First-principles data

Task: estimate the RPBE on r2SCAN geometries result for La_Ti substitutional defect in amorphous TiSi (mean of the per-site values) (remark: not checked against measurements; a learned potential made the glass; only 2 sites gave a value; sites were chosen for an easy hop of the host's atom).
Answer: E<sub>m</sub> (hop into adjacent Ti vacancy) 0.52 eV